Calculated properties

Q: What does r²SCAN give for Pd4Sc5Si6 (Immm)?
A: The avg. Bader vol. (Sc) is 11.1 Å3, the avg. Bader vol. (Pd) is 20.5 Å3 and the avg. Bader vol. (Si) is 18.6 Å3.

Task: estimate the r²SCAN result for ZnNbTi6 (P4/mmm).
Answer: volume per atom 17 Å³ per atom